AgInHfTe3 (Cmcm) / r2SCAN+rVV10 / energy above the hull (EAH) 111 meV per atom / atomization energy per atom 3.86 eV atom⁻¹ / density ρ 7.70 g cm⁻³ / heat of formation with spin-orbit effects included -0.517 eV atom⁻¹
Sc4C2F (R-3m) / DFT-r2SCAN / density of electronic states at εF 0.49 per eV per atom
Ti4InAlC2 (P-6m2) / DFT-r2SCAN / volume-specific absorption cross-section σ_abs/V of a small sphere in H₂O (400–700 nm) 13 μm²/μm³ / volume-specific absorption cross-section σ_abs/V of a small sphere in H₂O (700–1350 nm) 5.7 μm²/μm³
MnRhIr4 (C2/m) / DFT-r2SCAN / mean Bader charge on manganese atoms 0.97 e / mean Bader charge on rhodium atoms -0.02 e / mean Bader charge on iridium atoms -0.24 e
La3Cu2Zn3 (Cmcm) / DFT-r2SCAN / 5d orbital population per La atom (occupied states) 2.7 / centroid of the occupied La 5d PDOS (EF = 0) -1.84 eV / 4f orbital population per La atom (occupied states) 0.2 / centroid of the occupied La 4f PDOS (EF = 0) -1.33 eV / 3d orbital population per Cu atom (occupied states) 9.7 / centroid of the occupied Cu 3d PDOS (EF = 0) -3.17 eV
MgMnF4 (Cm) / r2SCAN+U / mean atomic volume 11.4 A^3/atom
K3Np2TiS6 (C2/m) / DFT-r2SCAN / mean atomic volume 25.5 A^3/atom
ZnC4N2S4O8F12 (P21/c) / r2SCAN+rVV10 / electron effective mass for density of states calculations 8.8 m_e / 300 K effective density of conduction-band states NC 6.6e+20 cm⁻³ / energy separation to the next conduction band 0.00 eV / effective mass of a hole (m*h) 21 m_e / hole density-of-states effective mass 13 m_e / effective valence band density of states (300 K) 1.1e+21 cm⁻³
KEu(SO4)2 (P-3m1) / DFT-HSE06 / theoretical VBM–CBM gap 2.84 eV
Cu2SO4 (Fddd) / r2SCAN+rVV10 / band gap pressure coefficient -38.1 meV/GPa / theoretical slope of Eg versus the natural logarithm of volume 1.78 eV / theoretical volume deformation potential of the minimum direct band gap 1.82 eV / bulk modulus 46.7 GPa
Cs2GaH3P4O14 (P21/c) / DFT-r2SCAN / band gap pressure coefficient 155 meV/GPa / theoretical slope of Eg versus the natural logarithm of volume -4.48 eV / theoretical volume deformation potential of the minimum direct band gap -4.48 eV / bulk modulus 28.9 GPa
CdSnBi2 (I-42d) / DFT-HSE06 / theoretical electronic band gap Eg with SOC included 0.00 eV
BaCuH3 (Cmc21) / DFT-r2SCAN / energy above the hull (EAH) 0.0 meV per atom / atomization energy per atom 3.02 eV atom⁻¹ / density ρ 4.77 g cm⁻³
YCo4B4 (P42/n) / DFT-r2SCAN / d(log moment)/d(log volume) 15.9 / bulk modulus 221 GPa
Pd6In2As (P-62m) / DFT-r2SCAN / E_form -0.50 eV atom⁻¹
Rb3Ca2PuO6 (C2/m) / r2SCAN+U / mean Bader charge on rubidium atoms 0.81 e / mean Bader charge on calcium atoms 1.56 e / mean Bader charge on plutonium atoms 2.51 e / mean Bader charge on oxygen atoms -1.34 e